InCr2Ti3N4 [P63/mmc], neutral In vacancy / r2SCAN / change of the net moment by a vacancy 0.00 μB
monoclinic Na₄Mg₃CdH₁₂ [P2₁/c, monoclinic] / HSE06 / calculated band gap with spin-orbit coupling 3.25 eV
Si4O7Te [Cmc21] / r2SCAN / density 2.12 g/cm³ / energy above competing phases 54 meV/atom / cohesive energy 6.01 eV/atom
monoclinic ZnTeO₄ [P2/c, monoclinic] / HSE06 / calculated least direct gap 3.03 eV / calculated band gap with spin-orbit coupling 2.72 eV